Simulation summary

five-coordinate site of α-AlF3(01-12), ligand transfer F* + AlCl(CH3)2 → CH3* + AlFCl(CH3), which hands CH3 to a top Al atom (originally bonded to 5 F), 1.92 nm² slab cell / HSE06-D3(BJ)//r2SCAN+rVV10 (remark: r2SCAN+rVV10 missed its lab check on barriers; a higher saddle may lie on the way; the saddle may be that of another motion) / activation energy from the adsorbed state 0.77 eV / TS energy relative to separated reactants -1.35 eV / activation energy of the reverse reaction, measured from the adsorbed products 0.45 eV / overall activation barrier including product desorption (maximum energy increase from any state to a subsequent one) 3.01 eV
m-zirconia, oxygen-site carbon adjacent to zirconium-site silicon (CO–SiZr), charge +4, at a 3-fold site of O, C1 symmetry, local vibrational mode: the 3rd highest of 3 / PBEsol at r2SCAN's lattice (remark: its lab check passed, but had no case like this) / harmonic frequency ω 841 cm^-1
carbon (Fd-3m, No. 227), iron interstitial defect (Fe_i), net charge -1, 1 unpaired e⁻, 1E20 defects/cc, free-carrier scattering omitted / PBEsol (partly with r2SCAN force constants) + T-matrix and Boltzmann transport (remark: the same calculation in r2SCAN missed its lab check on dopants that give free carriers; leaves out scattering by the defect's spin or reorientation; rough, as its spin state depends on the k-points; sensitive to a small gap between the defect's levels) / ⟨τph-def⁻¹⟩ at 4 THz 39 ns⁻¹ / ⟨τph-def⁻¹⟩ at 6 THz 120 ns⁻¹ / ⟨τph-def⁻¹⟩ at 8 THz 220 ns⁻¹ / ⟨τph-def⁻¹⟩ at 12 THz 320 ns⁻¹ / ⟨τph-def⁻¹⟩ at 16 THz 250 ns⁻¹ / ⟨τph-def⁻¹⟩ at 24 THz 210 ns⁻¹
Ge (Fd-3m), Ge vacancy at the perfect screw dislocation, Burgers vector 1/2⟨110⟩, line along ⟨110⟩, core structure: glide set, reconstructed with a double period, one defect per 16.1 Å of line / r2SCAN meta-GGA (remark: not checked against measurements) / charge transition level ε(0/-1) in the bulk, relative to the VBM 0.12 eV / charge transition level ε(-1/-2) in the bulk, relative to the VBM 0.20 eV
bare (0001)-oriented cobalt surface, Si atom (in C2H6Si; bonded to 2 C, and to 2 Co of the surface) of the adsorbed product of the step SiMe3* → SiMe2* + Me* (earlier: SiMe3(NMe2) dissociates at its bond to NMe2), surface coverage 1.19 nm⁻² / RPBE ΔSCF on r2SCAN+rVV10 geometries (remark: not checked against measurements; the product may have lower forms) / core-level Si 2p3/2 binding-energy shift (relative to Si bonded to N and 3 C in gaseous SiMe3(NMe2), after adding the adsorbate-free surface's work function) -1.83 eV
Ru (0001), bare, reaction Ti(NMe2)4 → C8H23N4Ti* + H* (by C-H scission; Ti(NMe2)4 = tetrakis(dimethylamido)titanium) at a full inhibitor layer of (dimethylamino)trimethylsilane (bound by SiMe3(NMe2) → SiC5H14N* + ½ H2; 1.9 per nm²), in-plane cell area 1.57 nm² / r2SCAN+rVV10 (remark: not checked against measurements; the inhibitors move aside, over an unknown barrier) / TS energy relative to separated reactants 0.56 eV / activation barrier from the adsorbed state 1.25 eV / inhibitor-induced shift in transition-state energy (inhibited minus uninhibited surface, each at its best site) 3.91 eV / final-state energy with products adsorbed, relative to reactants at infinite separation -0.03 eV
a-Al2O3 with an OH site density of 7.2 sites/nm², dicarbonyl(methylcyclopentadienyl)(nitrosyl)molybdenum adsorbed on a full inhibitor layer of (dimethylamino)trimethylsilane (bound by SiMe3(NMe2) + H* → SiC3H9* + C2H7N; 2.7 per nm²), in-plane cell area 1.11 nm² / r2SCAN+rVV10 (remark: one patch of a glass that a learned potential made; the slab has a lower form) / closest O···H contact, O of the molecule to H of the surface 1.97 Å / z-position of the precursor Mo relative to the top heavy atom of the undisturbed layer 1.3 Å / net molecular charge in the adsorbed state (Bader partitioning) -0.01 e
amorphous In-Ga mixed oxide with a molar In-to-Ga ratio of 3:1, Ga atom (bonded to 4 O; 2.20 Å from the defect) at an O vacancy holding two H (charge +2; as one H on metal and a hydroxyl; the missing O was bonded to 1 In and 2 Ga; nearest metals Ga at 1.7 Å, Ga at 2.2 Å, In at 2.4 Å, In at 3.2 Å and Ga at 3.4 Å) / r2SCAN meta-GGA (remark: not checked against measurements; a learned potential made the glass; includes a lasting rearrangement of the glass; without the cell's charged background, about 0.2 eV higher per unit of positive charge; with the core hole its sign may differ) / Ga 1s XPS binding energy shift (initial-state approximation) referenced to the mean of all Ga sites in the defect-free film 0.54 eV / initial-state ΔBE(Ga 1s) vs. the same atom without the defect 0.22 eV
silicon carbide (F-43m, No. 216), APB on (110), with in-plane displacement from the ideal configuration, biaxial strain ε∥ = +2%, fault repeat distance 29 Å / HSE06 on r2SCAN geometries (remark: not checked against measurements; a shift away from the gap comes only from the repetition; not converged with the faults' spacing) / computed band gap reduction 0.762 eV / ΔEv relative to the perfect crystal 0.788 eV / ΔEc relative to the perfect crystal (positive = higher in energy) 0.026 eV
amorphous Si3N4 with surface densities of 4.3 NH2 and 4.3 NH per nm², reaction [C4H7O2]* + MoCl5 → Cl* + [C4H7O2]MoCl4 at a full inhibitor layer of butanoic acid (bound by nPrCOOH + NH2* → C4H7O2* + NH3; 4.3 per nm²), in-plane cell area 1.16 nm² / HSE06-D3(BJ)//r2SCAN+rVV10 (remark: not checked against measurements; a structure isn't fully relaxed; from a constrained structure, not a true saddle; its edge-sharing tetrahedra may be unusually reactive; its electronic state is in doubt; one patch of a glass that a learned potential made; other bonds change too; the slab has a lower form) / activation barrier from the adsorbed state 4.32 eV
the gas-phase dissociation W(CO)4⁻ → W(CO)3⁻ + CO / ωB97M-V//ωB97X-D3(BJ) (remark: not checked against measurements) / fragmentation energy at 0 K 1.99 eV
the reaction Ni(dmap)* + H* → Ni* + Hdmap* on Ni(111), Hdmap: 1-dimethylamino-2-propanol, dmap: 1-dimethylamino-2-propoxide / optB88-vdW//rev-vdW-DF2 (remark: the same calculation in rev-vdW-DF2 missed its lab check) / activation barrier from reactants adsorbed at infinite separation 1.72 eV
Si(111) whose top-layer Si atoms each carry one H, etch step (*Si)3SiH + HF(g) + H2O(g) → (*Si)2SiHF + *SiH + H2O(g) (HF breaking the Si-Si back bond, with H2O as the proton's relay), 1.15 nm² slab cell / HSE06-D3(BJ)//r2SCAN+rVV10 (remark: r2SCAN+rVV10 missed its lab check on barriers) / activation energy from the adsorbed state 2.28 eV / TS energy relative to separated reactants 1.65 eV / activation energy of the reverse reaction, measured from the adsorbed products 1.99 eV
nitrogen incorporated in place of oxygen in the amorphous InGaZnO4 network, O site originally coordinated by Ga (1.89 Å), Zn (2.02 Å) and In (2.18 Å) / HISS (remark: a learned potential made the glass; not checked against measurements, and a related check on crystals missed; one site in one model) / reaction energy ΔE for V_O (charge 0) + ½N2 → filled site (charge -1) with EF at the conduction band minimum (negative if favourable) -1.22 eV / reaction energy ΔE for V_O (charge +2) + ½N2 → filled site (charge -1) with EF at the conduction band minimum (negative if favourable) -1.64 eV
interstitial O in amorphous In-Ga-Zn oxide (In:Ga:Zn = 1:1:4), at a site where it rests at charge 0 as a peroxide ion, with O bonded to Zn at 2.09 Å, Zn at 2.48 Å, In at 2.58 Å, and O bonded to Zn at 2.07 Å, In at 2.20 Å, In at 2.23 Å / r2SCAN meta-GGA (remark: a learned potential made the glass; not checked against measurements, and a related check on crystals missed; the RPA puts such levels lower in energy; one site in one model) / (0/2-) charge transition level below the CBM 0.74 eV
the gas-phase dissociative ionization e⁻ + GeH3(OtBu) → GeH3⁺ + OtBu + 2 e⁻ / r2SCAN-D4//ωB97X-D3(BJ) (remark: not checked against measurements) / reaction threshold energy from thermochemistry at 0 K 11.63 eV
pristine TiN(100), reaction HBpin → C6H12BO2* + H* (by C-H scission, with the H going to the surface's N; HBpin = pinacolborane), in-plane cell area 1.16 nm² / r2SCAN+rVV10 (remark: this method missed its lab check on barriers) / activation barrier from the adsorbed state 1.41 eV / TS energy relative to separated reactants -0.37 eV
c-boron arsenide, boron-site magnesium (MgB) / r2SCAN meta-GGA / number of singly occupied orbitals in the 0 charge state 1 / number of singly occupied orbitals in the -1 charge state 0.0
Pt8Ti (I4/mmm, No. 139), (111) single crystal, transport along [10-1], fully diffuse surface scattering (p = 0) / r2SCAN + a Boltzmann size-effect model (remark: not checked against measurements; its bulk resistivity comes from a calculation that missed its lab check) / film resistivity ρ at t = 5 nm, T = 295 K 21.4 μΩ·cm / film resistivity ρ at t = 10 nm, T = 295 K 17.0 μΩ·cm / film resistivity ρ at t = 20 nm, T = 295 K 14.6 μΩ·cm
antiferrodistortive strontium titanate, strontium vacancy (VSr), charge -1, spin 1/2, about C1 symmetry, nucleus: Ti with 6 O at 1.85 to 2.08 Å, 2.08 Å from the atom with the most spin, mean of 2 alike / PBEsol on HSE06 geometries (remark: this charge is never the stable one; some of the distortion may be the host's own) / ⁴⁷Ti Fermi contact term a_iso 2.05 MHz / axial component of the ⁴⁷Ti hyperfine tensor, (A∥ − a_iso)/2 -0.10 MHz / ⁴⁷Ti quadrupolar coupling constant 7.60 MHz / spin density integrated over the atom's Voronoi cell -0.020 electrons
gas-phase reaction Ti(NMe2)3(iPr-amd) → Ti(NMe2)3 + iPr-amd, iPr-amd: N,N'-diisopropylacetamidinato / ωB97M-V//PBE0-D3(BJ) (remark: not checked against measurements) / BDE at 298 K 370.7 kJ mol⁻¹ / reaction Gibbs energy, ΔrG, at T = 298 K and p = 1 bar 302 kJ mol⁻¹ / reaction Gibbs energy, ΔrG, at T = 500 K and p = 1 bar 254 kJ mol⁻¹ / reaction Gibbs energy, ΔrG, at T = 700 K and p = 1 bar 208 kJ mol⁻¹
an isolated pair of neutral V and Lu atoms, lowest electronic state found, relative to the separate atoms / scalar-relativistic MP2 (remark: not checked against measurements; far from CCSD(T), as second order isn't enough) / V(r = 1.2 Å) 41.70 eV / V(r = 1.3 Å) 24.46 eV / V(r = 1.4 Å) 13.53 eV / V(r = 1.5 Å) 6.954 eV / V(r = 1.6 Å) 3.150 eV
near-interface Si dangling bond with three O neighbours in SiO2 on the polar 4H-SiC surfaces, 4.6 Å into the amorphous SiO2 from interface 1, the Si face, (0001), of 4H-SiC against SiO2, total charge 0, reaction: Si• + HF → Si-F + H / r2SCAN meta-GGA (remark: one path at one site in one model; the released atom ends up bonded, not free; an end point may not be fully relaxed; the reactants have a lower arrangement; not checked against measurements) / reaction energy (negative = exothermic) -3.32 eV
Lu-doped tetragonal (P42/nmc) Hf0.5Zr0.5O2 with Lu on 6.25% of cation sites and compensating vacancies on 1.56% of O sites, epitaxially strained to the (001) plane of the polar phase at +2% biaxial strain, in its own lowest-energy orientation, single Hf15Zr15Lu2O63 SQS / r2SCAN+rVV10 (remark: the tetragonal cell is distorted, and is tetragonal only on average) / mean Born effective charge on Lu atoms 3.80 e / mean Born effective charge on Hf atoms 5.06 e / mean Born effective charge on Zr atoms 5.15 e / mean Born effective charge on O atoms -2.55 e
hydroxylated monoclinic HfO2(-111), with 2.3 terminal OH and 2.3 bridging OH per nm², surface O atom (bonded to H and Hf, and to Hf of the adsorbate; donating an H bond to I; 0.1 Å above the adsorbate-free surface's top heavy atom) beside the adsorbed product of the step O-H* + HfI4 → O-HfI3* + HI, coverage 0.76 per nm² / r2SCAN+rVV10 (remark: the product may have lower forms) / bond length d(O-H) 0.97 Å / bond length d(O-Hf) 2.24 Å / substrate–adsorbate bond distance d(O–Hf) 2.09 Å / donated H-bond length (H···I) 2.71 Å
fragmentation of surface-bound Al(N(CH3)2)Cl into AlCl and N(CH3)2 adsorbates on the aluminum-terminated (110) facet of Al3Ta / rev-vdW-DF2 (remark: this method missed its lab check) / barrier height from the adsorbed reactant to the transition state 1.13 eV
amorphous In-Ga-Zn oxide (In:Ga:Zn = 10:1:1), O atom (of those within 4 Å) whose 1s level changes most at an O vacancy (charge 0) / LAK ΔSCF on r2SCAN geometries (remark: not checked against measurements; a learned potential made the glass; most sites may ionize in a larger cell; some sites include a lasting rearrangement of the glass) / O 1s BE shift vs. the defect-free film's O mean (average of 14 sites) 0.05 eV / O 1s BE shift vs. the defect-free film's O mean (lowest of 14 sites) -0.61 eV / highest of 14 site-resolved oxygen 1s binding-energy shifts, with the oxygen mean in the defect-free film taken as zero 0.52 eV / O 1s binding energy shift scatter (1σ, 14 sites) 0.41 eV / site-averaged oxygen 1s core-electron binding energy shift (ΔCEBE) for the 3 sites bonded to 2 indium and 1 gallium atoms, relative to the oxygen mean in the defect-free film 0.35 eV / O 1s core-level shift (CLS) averaged over the 5 sites with 4 In as bonded neighbours and referenced to the mean O binding energy in the defect-free film 0.00 eV
molybdenum (Im-3m, No. 229), unsupported nanowire of diameter 1.27 nm with its axis along [110], made, 36 atoms per unit cell / PBEsol on rescaled r2SCAN geometries (remark: this method missed its lab check on elements' work functions) / work function 3.97 eV
Ir(CH3C(CH2)CH3)F5 adsorbed on the Al/Ir-terminated IrAl(110) surface / rev-vdW-DF2 (remark: this method missed its lab check) / formation energy ΔEf with respect to solid iridium and gaseous CH4, HF and H2 3.31 eV
TaN (Fm-3m), (100) surface, 15.4 Å slab, cut between atomic planes 2.20 Å apart, with Ta and N outermost on both sides, reconstructed in a cell of 4.40 × 4.40 Å, for the Ta atom 2.32 Å below the outermost atom / r2SCAN meta-GGA (remark: in r2SCAN the structure is unstable, or nearly so, even before it's strained; may depend on the slab's thickness; r2SCAN probably overstates the clean faces' magnetism) / partial charge from Bader analysis 1.67 e / minimum Ta-N distance 2.174 Å
aqueous-phase Si–N bond breaking by HF in silicon nitride modeled by the Si(NH2)2F-NHSiH3 cluster, associative pathway, 3 additional explicit waters, etchant concentration 1 mol/L / B3LYP-D4/C-PCM (remark: this method missed its lab check; probably overstates the barrier, as another protonated group would leave first; another path, with a much lower barrier, may be taken instead; ωB97M-V's Si-N barriers are far below those from measured etch rates) / free energy rise between the two structures that determine the ωB97M-V barrier (25 °C) 58.5 kJ mol⁻¹
ordered Hf0.5Zr0.5O2 (Pc, No. 7), hafnium–oxygen divacancy (VHf–VO), polar orthorhombic phase, Hf and Zr in alternate (001) planes, charge -3, spin 1/2, on the O site with 2 Hf and 1 Zr at a mean 2.11 Å, about C1 symmetry, nucleus: O with 2 Hf at 2.11 to 2.24 Å and 2 Zr at 2.13 to 2.28 Å, 2.28 Å from the atom with the most spin / HSE06 hybrid DFT / isotropic hyperfine interaction with the oxygen-17 nucleus -16.6 MHz / uniaxial hyperfine constant b of the oxygen-17 nucleus (A∥ = a + 2b) -1.60 MHz / ¹⁷O quadrupolar coupling constant CQ -1.18 MHz / EFG asymmetry (Vxx − Vyy)/Vzz 0.19 / spin density integrated over the atom's Voronoi cell 0.015 electrons / PAW-sphere s spin population of the atom 0.002 electrons